| Crystal | Space group | System | Method | Calculated band gap [eV] |
|---|---|---|---|---|
| (0001)-oriented trigonal Sn3Bi2 surface | P-3m1, No. 164 | thickness t = 21.0 Å | r²SCAN+SOC | 0.00 |